According to PET-MAD-S 1.6 (machine-learned potential), HfWN₂ [P6̄m2] (P6̄m2-type order, 62% pairs of dissimilar atoms) has an energy measured from that of the P6̄m2 ordering with an unlike-pair fraction of 25% of -84.98 meV atom⁻¹.